Compound & Space group & System & Theory & Remark & Result \\
\hline
amorphous In-Ga-O with In:Ga = 1:5 & - & Ga atom (neighbours O at 1.89, 1.92, 2.04 and 2.05 Å; H at 1.62 Å; nearest metal Ga at 3.09 Å; 1.62 Å from the defect) at an O vacancy holding one H (charge +1; as H on metal; the missing O was bonded to 1 In and 2 Ga; nearest metals Ga at 1.8 Å, In at 2.2 Å, Ga at 2.3 Å, Ga at 3.4 Å and Ga at 3.7 Å) & HSE06 ΔSCF on r2SCAN geometries & not checked against measurements; a learned potential made the glass; without the cell's charged background, about 0.2 eV higher per unit of positive charge & Ga 2p XPS binding energy shift vs. the mean over Ga atoms in the defect-free film 0.22 eV \\
amorphous InGaZnO4 (cooled at 270 K/ps) & - & Ga atom (neighbours O at 1.88, 1.88, 1.93, 1.99 and 2.02 Å; nearest metal Ga at 2.86 Å), defect-free, quenched sample 4 & r2SCAN ΔSCF & not checked against measurements; a learned potential made the glass & Ga 2p XPS binding energy shift vs. the mean over Ga atoms in the defect-free film 0.26 eV \\
a-In–Ga–Zn–O with cation ratio In:Ga:Zn = 1:4:1 & - & Ga atom (neighbours O at 1.83, 1.83, 1.85 and 1.91 Å; nearest metal In at 3.00 Å; 2.47 Å from the defect) at interstitial H (charge +1; as a hydroxyl; nearest metals Ga at 2.3 Å, Zn at 2.5 Å, Ga at 2.5 Å, Ga at 2.5 Å and Zn at 2.8 Å) & LAK ΔSCF on r2SCAN geometries & not checked against measurements; a learned potential made the glass; without the cell's charged background, about 0.2 eV higher per unit of positive charge & Ga 2p XPS binding energy shift vs. the mean over Ga atoms in the defect-free film 0.03 eV \\
a-In–Ga–Zn–O with cation ratio In:Ga:Zn = 1:1:4 & - & nearest metal to an H on metal at an O vacancy holding one H (charge -1; with two electrons trapped on metals) & r2SCAN ΔSCF & not checked against measurements; a learned potential made the glass; without the cell's charged background, about 0.2 eV higher per unit of positive charge; most sites may ionize in a larger cell; some sites include a lasting rearrangement of the glass; most sites are probably less stable than at charge +1 & avg. ΔBE(Ga 2p) (4 Ga sites, vs. mean Ga BE of the defect-free film) 0.01 eV; Ga 2p CLS (min. of 4 Ga sites, site BE minus average Ga BE in the defect-free film) -0.24 eV; maximum ΔEB(Ga 2p) over 4 Ga-occupied sites, referenced to the mean for Ga in the defect-free film 0.25 eV; avg. ΔBE(Zn 2p) (8 Zn sites, vs. mean Zn BE of the defect-free film) 0.20 eV; Zn 2p CLS (min. of 8 Zn sites, site BE minus average Zn BE in the defect-free film) -0.12 eV; maximum ΔEB(Zn 2p) over 8 Zn-occupied sites, referenced to the mean for Zn in the defect-free film 0.61 eV \\
amorphous In-Ga oxide (In:Ga = 1:1) & - & Ga atom (with a share of the trapped electrons; neighbours O at 1.92, 1.99, 2.06 and 2.16 Å; nearest metal Ga at 2.56 Å; 1.7 Å from the defect) at an O vacancy (charge 0; the missing O was bonded to 1 In and 2 Ga; nearest metals Ga at 1.7 Å, Ga at 1.7 Å, In at 2.5 Å, In at 2.9 Å and Ga at 3.2 Å) & HSE06 ΔSCF on r2SCAN geometries & not checked against measurements; a learned potential made the glass & Ga 2p XPS binding energy shift vs. the mean over Ga atoms in the defect-free film -0.42 eV \\
amorphous Ga-Zn oxide (Ga:Zn = 2:1) & - & Ga atom (with a share of the trapped electrons; neighbours O at 1.91, 2.02 and 2.04 Å; nearest metal Zn at 2.63 Å; 1.41 Å from the defect) at an O vacancy holding one H (charge -1; as H on metal; the missing O was bonded to 2 Ga and 1 Zn; nearest metals Ga at 1.4 Å, Zn at 1.5 Å, Ga at 2.1 Å, Zn at 3.1 Å and Ga at 3.3 Å) & HSE06 ΔSCF on r2SCAN geometries & not checked against measurements; a learned potential made the glass; metals trap two of the electrons, and in HSE06 such forms are almost never as stable as charge +1; without the cell's charged background, about 0.2 eV higher per unit of positive charge & Ga 2p XPS binding energy shift vs. the mean over Ga atoms in the defect-free film -0.92 eV \\
amorphous In-Ga-Zn oxide (In:Ga:Zn = 1:2:1) & - & Ga atom (with a share of the trapped electrons; neighbours O at 1.83, 1.89 and 1.91 Å; nearest metal In at 2.92 Å; 1.68 Å from the defect) at an O vacancy (charge 0; the missing O was bonded to 1 In and 2 Ga; nearest metals In at 1.6 Å, Ga at 1.7 Å, Ga at 2.9 Å, In at 3.1 Å and Zn at 3.4 Å) & LAK ΔSCF on r2SCAN geometries & not checked against measurements; a learned potential made the glass; includes a lasting rearrangement of the glass & Ga 2p XPS binding energy shift vs. the mean over Ga atoms in the defect-free film -0.51 eV \\
a-In–Ga–Zn–O with cation ratio In:Ga:Zn = 5:1:3 & - & Ga atom (neighbours O at 1.77, 1.86, 1.87 and 1.88 Å; nearest metal Zn at 3.03 Å), sample 2, generated by quenching, no defect introduced & HSE06 ΔSCF on r2SCAN geometries & not checked against measurements; a learned potential made the glass & Ga 2p XPS binding energy shift vs. the mean over Ga atoms in the defect-free film -0.01 eV \\
a-Al2O3 on (-201)-oriented β-Ga2O3 & - & Ga atom (bonded to 6 O at 1.91 to 2.22 Å; 0.1 Å into the β-Ga2O3 from the interface) in a stack & HSE06 ΔSCF & atoms' shifts narrowly missed their lab check; one small model of the interface; the glass has partly ordered & Ga 2p photoemission peak shift on the binding-energy scale, measured from the mean position inside the β-Ga2O3 -0.28 eV \\
a-In–Ga–Zn–O with cation ratio In:Ga:Zn = 2:1:2 & - & Ga atom (neighbours O at 1.86, 1.89 and 1.90 Å; H at 1.53 Å; nearest metal In at 2.96 Å; 1.53 Å from the defect) at an O vacancy holding two H (charge 0; as two H on metals; the missing O was bonded to 3 In and 1 Ga; nearest metals Ga at 1.9 Å, In at 2.3 Å, In at 2.6 Å, In at 2.6 Å and Ga at 3.3 Å) & LAK ΔSCF on r2SCAN geometries & not checked against measurements; a learned potential made the glass & Ga 2p XPS binding energy shift vs. the mean over Ga atoms in the defect-free film 0.23 eV \\
hexagonal GaN & - & Si substitutional on N (SiN), charge -1, atom: Ga with 3 N at 1.96 Å and 1 Si at 2.19 Å, 2.2 Å from the defect & PBEsol ΔSCF on r2SCAN geometries & such values missed their lab check, which had only other elements & Ga 2p core-level shift relative to the perfect crystal -0.95 eV \\
β-Ga2O3 & C2/m & Si on Ga's site next to interstitial H, charge 0, on the Ga site with 4 O at 1.84 to 1.87 Å, atom: Ga with 1 H at 1.74 Å and 4 O at 1.86 to 1.93 Å, 1.7 Å from the defect & PBEsol ΔSCF on r2SCAN geometries & such values missed their lab check, which had only other elements & Ga 2p binding energy shift with respect to the corresponding site in the pristine bulk -0.24 eV; Ga 2p XPS chemical shift vs. the mean of all gallium sites in the defect-free crystal -0.17 eV \\
amorphous In-Ga-Zn oxide (In:Ga:Zn = 1:3:2) & - & Ga atom (neighbours O at 1.80, 1.84, 1.86 and 1.89 Å; nearest metal Ga at 2.84 Å), defect-free, quenched sample 3 & HSE06 ΔSCF on r2SCAN geometries & not checked against measurements; a learned potential made the glass & Ga 2p XPS binding energy shift vs. the mean over Ga atoms in the defect-free film 0.12 eV \\
a-In–Ga–Zn–O with cation ratio In:Ga:Zn = 4:2:3 & - & Ga atom (neighbours O at 1.82, 1.83, 1.91 and 1.99 Å; nearest metal Zn at 2.89 Å; 2.32 Å from the defect) at an O vacancy (charge +2; the missing O was bonded to 2 In, 1 Ga and 1 Zn; nearest metals In at 2.0 Å, Zn at 2.3 Å, Ga at 2.3 Å, In at 2.7 Å and In at 3.4 Å) & r2SCAN ΔSCF & not checked against measurements; a learned potential made the glass; the structure isn't a minimum in HSE06; without the cell's charged background, about 0.2 eV higher per unit of positive charge & Ga 2p XPS binding energy shift vs. the mean over Ga atoms in the defect-free film 0.47 eV \\
CuAu-I ordered In0.5Ga0.5As & P-4m2, tetragonal & As-on-Ga antisite (AsGa), In and Ga in alternate (001) planes (the real alloy is mostly random), charge 0, atom: Ga with 4 As at 2.44 to 2.48 Å, 4.3 Å from the defect & HSE06 ΔSCF on r2SCAN geometries & such values missed their lab check, which had only other elements; one k-point can split like atoms by about 0.3 eV & Ga 2p core-level shift relative to the perfect crystal -0.10 eV \\
SiO2/GaN system (polar GaN orientations) & - & Ga atom (bonded to 3 N at 1.87 to 1.89 Å; 0.0 Å from the defect's centre; 1.1 Å into the GaN from the interface at the Ga face (0001) of GaN) at a Ga dangling bond (backed by three N) (charge +1; 1.1 Å into the GaN from the interface at the Ga face (0001) of GaN) in a stack & r2SCAN ΔSCF on HSE06 geometries & atoms' shifts narrowly missed their lab check; one small model of the interface & Ga 2p CLS vs. the same atom with the defect absent 1.75 eV \\
a-HfO2 on a-InGa3Zn2O8 & - & Ga atom (bonded to 4 O at 1.82 to 1.86 Å; 6.5 Å into the amorphous InGa3Zn2O8 from the interface) in a stack & r2SCAN ΔSCF on HSE06 geometries & atoms' shifts narrowly missed their lab check; one small model of the interface & ΔEB(Ga 2p) referenced to the average line position inside the a-InGa3Zn2O8 layer 0.01 eV \\
HfO2-covered, gallium-terminated GaAs(001) & - & Ga atom (bonded to 1 H at 1.55 Å, 1 O at 1.87 Å and 2 As at 2.43 to 2.44 Å; 0.6 Å into the GaAs from the interface) in a stack & r2SCAN ΔSCF on HSE06 geometries & atoms' shifts narrowly missed their lab check; one small model of the interface & Ga 2p chemical shift from the average binding energy in the bulk-like region of the GaAs -0.22 eV \\
fully strained Al0.25Ga0.75N on (0001) GaN & - & Ga atom (bonded to 3 N at 1.96 to 2.00 Å; 1.9 Å from the defect's centre; 1.6 Å into the GaN from the interface at the N face (000-1) of GaN) at an N vacancy (charge 0; spin moment 1 μB; 0.9 Å into the GaN from the interface at the N face (000-1) of GaN) in a stack & PBEsol ΔSCF on HSE06 geometries & atoms' shifts narrowly missed their lab check; one small model of the interface; the alloy is an ordered stand-in; the mean of any spin-split line & shift in the gallium 2p core-electron binding energy from its mean inside the pristine GaN -0.26 eV \\
zinc-blende GaAs & F-43m, cubic & O interstitial (O(i)), charge -2, atom: Ga with 1 O at 2.06 Å and 4 As at 2.45 to 2.70 Å, 2.1 Å from the defect & r2SCAN ΔSCF & such values missed their lab check, which had only other elements; one k-point can split like atoms by about 0.3 eV & Ga 2p core-level shift relative to the perfect crystal -0.77 eV; initial-state contribution to the Ga 2p core-level shift relative to the perfect crystal -0.89 eV; final-state contribution to the Ga 2p core-level shift relative to the perfect crystal 0.12 eV \\
a-In–Ga–Zn–O with cation ratio In:Ga:Zn = 2:1:1 & - & Ga atom (neighbours O at 1.91, 1.95, 1.98 and 2.02 Å; H at 1.67 Å; nearest metal Ga at 2.89 Å; 1.67 Å from the defect) at an O vacancy holding one H (charge +1; as H on metal; the missing O was bonded to 2 Ga and 1 Zn; nearest metals Ga at 1.9 Å, Zn at 1.9 Å, Ga at 2.4 Å, Ga at 2.4 Å and Ga at 3.4 Å) & LAK ΔSCF on r2SCAN geometries & not checked against measurements; a learned potential made the glass; without the cell's charged background, about 0.2 eV higher per unit of positive charge & Ga 2p XPS binding energy shift vs. the mean over Ga atoms in the defect-free film 0.50 eV \\
amorphous Al2O3 on amorphous InGaZnO4 & - & Ga atom (bonded to 4 O at 1.88 to 2.15 Å and 1 N at 2.04 Å; bonded to the added N; 1.1 Å into the amorphous InGaZnO4 from the interface) at an O vacancy with added N (charge +1; 0.1 Å into the amorphous InGaZnO4 from the interface) in a stack & HSE06 ΔSCF & atoms' shifts narrowly missed their lab check; one small model of the interface; includes a wider rearrangement of the stack & Ga 2p CLS vs. the same atom with the defect absent 0.21 eV \\
α-Al2O3 & R-3c, rhombohedral & Ga substitutional on Al next to an O self-interstitial (Ga(Al)–O(i)), charge 0, atom: Ga with 6 O at 1.87 to 2.11 Å, part of the defect & HSE06 ΔSCF on r2SCAN geometries & such values missed their lab check, which had only other elements & Ga 2p BE shift referenced to the gallium-on-aluminum defect with charge 0 0.18 eV \\
zinc-blende GaP & - & N substitutional on P (NP), charge 0, atom: Ga with 1 N at 2.05 Å and 3 P at 2.40 Å, 2.1 Å from the defect & r2SCAN ΔSCF & such values missed their lab check, which had only other elements & Ga 2p core-level shift relative to the perfect crystal 0.25 eV; initial-state contribution to the Ga 2p core-level shift relative to the perfect crystal 0.10 eV; final-state contribution to the Ga 2p core-level shift relative to the perfect crystal 0.15 eV \\